Crystal  Space group  Theory  Remark  Energy of formation [eV per atom]
CaGa$_{2}$GePd  #107  RPA@r²SCAN  doubtful: it includes the strain energy of another functional's geometry  -0.60
CdMg$_{2}$Te$_{3}$  #9  TM  -  -0.67
CoNi3Ag2  P2/m  r2SCAN  -  0.26
CaPd$_{2}$Sn  #166  WC  doubtful: it includes the strain energy of another functional's geometry  -0.72
CaO$_{5}$Zn$_{4}$  #12  r2SCAN  -  -1.84
Ba$_{2}$CaS$_{3}$  #71  WC  doubtful: it includes the strain energy of another functional's geometry  -2.11
N$_{5}$PSr$_{9}$  #8  PBEsol  -  -0.63
Hf$_{2}$NTiV  #123  SevenNet-0 (machine-learned potential)  -  -0.71
Sr4Pd3PtAs4  C2  r2SCAN  -  -1.11
Sc2Pd3Pt  R-3m  WC  doubtful: it includes the strain energy of another functional's geometry  -0.78
GeW$_{7}$  #200  HSE06  doubtful: it includes the strain energy of another functional's geometry  0.19
YCuInAl4  P4/mmm  PBEsol  -  -0.26